DFT results

Crystal, Case, Method, Remark, ¹¹⁹Sn isotropic hyperfine parameter [MHz], ¹¹⁹Sn dipolar hyperfine coupling T (A∥ = a_iso + 2T) [MHz]
tetragonal rutile SnO2, "Zn at the Sn position neighboring a missing O atom, charge +1, spin 1/2, about Cs symmetry, nucleus: Sn with 6 O at 2.01 to 2.08 Å, 4.72 Å from the atom with the most spin", PBEsol on HSE06 geometries, the isotropic part lacks core polarization, 28.2, 0.35